Simulation summary

## willemite-II Si3N4, +1.5% axial strain along [111] at fixed cross-section
GFN1-xTB (tight binding) results
remark: doubtful
hole conductivity effective mass (directional harmonic mean): 2.412 mₑ

## trigonal Al2GaP2As in P3m1, +1.5% (10-10) biaxial strain
LDA results
hole conductivity effective mass (directional harmonic mean): 0.184 mₑ

## orthorhombic KYHf2O6 in Amm2, using the KLaHf2O6 cell parameters
revPBE results
hole conductivity effective mass (directional harmonic mean): 1.700 mₑ

## monoclinic InGaAl8P10 in Cm
PBE+D3(BJ) results
hole conductivity effective mass (directional harmonic mean): 0.477 mₑ